Calculated properties

When Sb substituting for Bi in BaInBi4 (F-43m) (6.25% Sb) is calculated with r2SCAN (remark: doubtful: the cells may differ in a second way, such as a distortion that only some of them made, so their differences needn't come from the stated change), the reflectance (589 nm) is 60.33 %, the refractive index at a wavelength of 589 nm is 2.249, the extinction coefficient at 589 nm is 3.481, the refractive index at a wavelength of 193 nm is 0.617 and the extinction coefficient at 193 nm is 1.772.

We ran PBEsol on the Ga_Zn defect in Cs2ZnPo2 (C2/c, #15) (1 out of 6) and found that its lattice parameter a is 10.77 angstrom, its unit-cell edge length b is 15.40 angstrom, its lattice constant c is 7.334 angstrom, its average nearest-neighbor distance at the 4-coordinate dopant site is 2.897 angstrom and its relative change in mean atomic volume is 0.802 %.

When the neutral Vac_In defect (site 1 of 4) in In4GaAlSb6 (P3m1, #156) (pure-element reservoirs, 36-atom supercell) is calculated with LDA (remark: doubtful: it includes the strain energy of another functional's geometry), the ΔE_f is 2.51 eV.

We ran rev-vdW-DF2 on InGaAlTe3 (Cm) and found that its V/N is 32.5 Å³/atom.

When the (0001) face of Ti3Nb2Al2 (R-3m, #166) (slab thickness = 20.0 Å) is calculated with LDA, the density of electronic states g(E) within roughly 0.2 eV on either side of the Fermi level is 1.186 states/eV per atom.

We ran HSE06 on the (010) face of Au4Ag3 (Immm, #71) (slab thickness = 10.2 Å) and found that its density of electronic states g(E) within roughly 0.2 eV on either side of the Fermi level is 0.242 states/eV per atom.

We ran r2SCAN on the (101) face of Hf4CuZn (P4/mcc, #124) (slab thickness = 5.9 Å) and found that its avg. NN distance r_NN is 2.682 angstrom, its film thickness (nucleus to nucleus) is 4.388 angstrom and its min. internuclear distance is 2.544 angstrom.

When the Pt_Pd defect in Ca3PdAg2 (P4/mmm, #123) (1 out of 4) is calculated with PBEsol, the ΔE_sub is -0.46 eV.

We ran r2SCAN on HfTi4MoSi4 (P4/m, #83) and found that its density of electronic states g(E) within roughly 0.4 eV on either side of the Fermi level is 0.478 states/eV per atom and its excess enthalpy over a mechanical mixture of P4/m Hf5MoSi4 and P4/m Ti5MoSi4 is 29.24 meV per atom.

We ran PBEsol on the (110) face of TaAuAg (P4/nmm, #129) (slab thickness = 6.0 Å) and found that its work function is 4.59 eV.

We ran AM05 on the (10-10) surface of La3Pt2In3 (P-62m) (20.2 Å film) (remark: doubtful: it includes the strain energy of another functional's geometry) and found that its γ_surf is 1.27 J m-2.

We ran PBEsol on a neutral Nb interstitial in NiNbGe2 (P4/nmm) (32-atom cell) and found that its maximum host-atom displacement is 0.615 angstrom.